We ran PET-OMAD-S (machine-learned potential) on tetragonal Al$_{2}$SiS in I-42d and found that its lowest optical phonon frequency at Γ (imaginary shown as negative) is 113.4 cm⁻¹, its direction-averaged lattice contribution to the thermal conductivity at 300 K is 19.16 W/(m·K), its basal-plane (⊥ c) lattice thermal conductivity at T = 300 K is 19.85 W/(m·K), its c-axis lattice thermal conductivity at 300 K is 17.77 W/(m·K) and its isotopically pure lattice thermal conductivity κ$_{pure}$ at 300 K, averaged over x, y and z is 19.29 W/(m·K).
When tetragonal YAg$_{2}$GaS$_{4}$ in I-4 is calculated with PBEsol, the lowest optical phonon frequency at Γ (imaginary shown as negative) is 27.06 cm⁻¹, the relative permittivity ε$_{r}$ (electronic contribution, averaged over directions) is 6.772 and the long-wavelength refractive index n$_{∞}$ averaged over polarisation directions is 2.602.
When Sr3CaGa2 in P4/mmm is calculated with SevenNet-0 (machine-learned potential), the lowest optical phonon frequency at Γ (imaginary shown as negative) is 39.31 cm⁻¹.
When tetragonal Y$_{2}$Si in I4/mcm is calculated with MACE-MPA-0 (machine-learned potential), the lowest optical phonon frequency at Γ (imaginary shown as negative) is -139.4 cm⁻¹.